With hybrid DFT (HSE06), we obtain for Rh5PtNi4 (space group P3m1) (-1.2% uniaxial strain along [0001]) (remark: doubtful: the cells may be in different spin or electronic states, so their differences needn't come from the stated change) a net magnetization of 0.84 μB/atom.
Calculations on Pt$_7$Co intermetallic (space group Fm$\bar{3}$m, #225) (with the lattice vectors of Ru$_7$Co) with hybrid DFT (HSE06) yield a net magnetization of 0.58 μB/atom.
Calculations on Ag2VGaO4 (space group C2/m) with DFT (PBEsol) yield a net magnetization of 0.00 μB/atom.
Calculations on ZrWCoSi$_2$ (zirconium tungsten cobalt silicide) (space group I$\bar{4}$m2, #119) with DFT-LDA yield a net magnetization of 0.20 μB/atom.
With MS1, we obtain for IrNO$_2$F$_6$ (space group Cmmm, #65) a net magnetization of 0.20 μB/atom.
With HISS, we obtain for CaRuPb$_2$O$_6$ (calcium ruthenium lead oxide) (space group R3, #146) (R3 ordering, 71% unlike pairs) a net magnetization of 0.20 μB/atom.
With DFT (r2SCAN), we obtain for Mn2In3 (space group P4/m) (on the lattice of Ti2In3) a net magnetization of 1.57 μB/atom.
With BEEF-vdW, we obtain for Co$_2$Pd$_4$Ni$_3$ intermetallic (space group C2/m, #12) a net magnetization of 0.76 μB/atom.
With hybrid DFT (HSE06), we obtain for NiPd$_4$In intermetallic (space group Cmmm, #65) (at a pressure of 6 GPa) a net magnetization of 0.17 μB/atom.
Calculations on MnS (space group R-3m) (on the lattice of MnSe) with DFT (PBEsol) yield a net magnetization of 0.00 μB/atom.
Calculations on ReCl$_6$ (rhenium chloride) (space group P$\bar{3}$1m, #162) with DFT-LDA yield a net magnetization of 0.00 μB/atom.
With DFT (r2SCAN), we obtain for alpha-NiMoO$_4$ (space group C2/m, #12) (biaxially strained by +0.8% in the (100) plane) a net magnetization of 0.33 μB/atom.
Calculations on Fe3CoPt2Ni2 (space group Pmmm) (+0.75% uniaxial strain along [100]) with DFT (PBEsol) yield a net magnetization of 1.48 μB/atom.
Calculations on SrCoF$_6$ (strontium cobalt fluoride) (space group R$\bar{3}$m, #166) with DFT (r2SCAN) yield a net magnetization of 0.62 μB/atom.
Calculations on ReAu$_3$Cu intermetallic (space group C2/c, #15) (with the lattice vectors of MnAu$_3$Cu) with DFT (r2SCAN) yield a net magnetization of 0.46 μB/atom.
Calculations on HfCr$_2$In intermetallic (space group P4/mmm, #123) with r2SCAN+SOC (remark: not the ground state) yield a net magnetization of 1.25 μB/atom.